Calculated properties

Task: estimate the r²SCAN ΔSCF on r²SCAN+rVV10 geometries result for a surface Hf atom (bonded to 6 O, and to O of the adsorbate; 1.8 Å below the adsorbate-free surface's top heavy atom; one of 2 alike) beside the adsorbed product of the step O-H* + SiPh(OMe)3 → O-SiPh(OMe)2* + MeOH on hydroxylated monoclinic HfO2(-111), with 2.3 terminal OH and 2.3 bridging OH per nm² (coverage 0.76 per nm²) (remark: its lab check passed, but had no case like this; the product may have lower forms; less sure for a transition metal in a compound).
Answer: Hf 4f7/2 chemical shift referenced to the substrate's own Hf 4f7/2 line 0.05 eV, Hf 4f7/2 CLS in the initial-state approximation, relative to the substrate peak -0.01 eV and final-state relaxation term in BE(Hf 4f7/2) − BE(substrate Hf 4f7/2) 0.06 eV